Calculations on polar o-ZrO2 with 3.12% of the cations replaced by Be and 1.56% of the O sites left vacant as compensation (film orientation (111), biaxial strain -2%, one Zr31BeO63 SQS, switching path: uniform, via tetragonal) with DFT (r2SCAN) (remark: not checked against measurements) yield a ferroelectric switching barrier of 20.7 meV per formula unit, an end-point energy difference of the switching path (final minus initial) at fixed dopant arrangement of -4.0 meV per formula unit and a spontaneous polarisation along c, taken as half the switched charge of 50.6 μC/cm².
With DFT (r2SCAN), we obtain for wurtzite AlN with Ca on 16.7% of the cation sites and Ti on 16.7% of the cation sites ((0001) film at 0% biaxial strain, one quasi-random Al32Ca8Ti8N48 cell, uniform polarization reversal through the layered hexagonal structure) (remark: not checked against measurements) a ferroelectric switching barrier of 343.7 meV per formula unit, an end-point energy difference of the switching path (final minus initial) at fixed dopant arrangement of -4.3 meV per formula unit and a spontaneous polarisation along c, taken as half the switched charge of 118.8 μC/cm².
With HSE06 on r2SCAN+rVV10 geometries, we obtain for polar o-HfO2 with 6.25% of the cations replaced by Ba and 3.12% of the O sites left vacant as compensation ((111) layer under equibiaxial strain of 0%, one Hf30Ba2O62 special quasi-random cell, domain-wall-free switching through Pbcm with oxygen displaced across the cation layers) (remark: not checked against measurements) a ferroelectric switching barrier of 157.8 meV per formula unit.
Calculations on wurtzite AlN with Ca on 25% of the cation sites and Sn on 25% of the cation sites (stress-free, one quasi-random Al24Ca12Sn12N48 cell, lowest unconstrained path found for polarization reversal in 48 formula units) with HSE06 on r2SCAN+rVV10 geometries (remark: not checked against measurements) yield a ferroelectric switching barrier of 55.7 meV per formula unit.